Compound	Space group	System	Theory	Remark	Result
H|Ge1Si1|H at +1% strain with 15×10¹² electrons per cm²	-	-	Quantum ESPRESSO (PBE, charged gate)	-	electric-field-induced band gap shift 21 meV
SmVO4	I41/a	(001) surface	r2SCAN	4f levels left out	ionization potential (IP) 7.35 eV
10-µm-thick 3C-AlGa₃N₄ drift layer with a doping concentration of 1 × 10¹⁶ cm⁻³	-	-	VASP (PBE)	-	breakdown voltage (BV) 1070 V; peak breakdown field 2.06 MV/cm; base-10 logarithm of the tunnel current density at breakdown -6.06 A/cm²; field at which the electron impact ionization coefficient reaches 10⁴ cm⁻¹ 2.74 MV/cm
TiNbPt6	P4/mmm	no spin	r2SCAN	-	heat of formation -0.80 eV/atom
Lu-Pt compound LuPt	Pm3̄m	(110) face	PBE	-	vacuum work function 3.48 eV
RbK₂GdV₂O₈	P3̄m1	-	r2SCAN	-	calculated density 3.86 g/cm³; formation energy ΔE_cp relative to the most competing phases 2 meV per atom; cohesion energy 5.53 eV/atom
AlSb doped to 10^18.5 cm⁻³ with magnesium and grown at 525 °C in 10^−2.5 bar of hydrogen with the anion chemical potential a fraction 0.5 of the way from the anion-poor to the anion-rich limit	-	-	our DFT code (r2SCAN)	an upper limit	log10 of the number of compensating elementary charges per cm³ 12
ZrO2: monoclinic ZrO2 with 1 N, 1 Ti and 1 H added, and 1 Zr removed, in charge state −2, structure cc2f33	-	-	our DFT code (PBEsol)	-	energy referenced to the starting point -2.41 eV